Simulation summary

BaRhZn2 (Cmcm)
functional: r2SCAN
resistivity times mean free path along worst axis: 32.3 ×10⁻¹⁶ Ω m²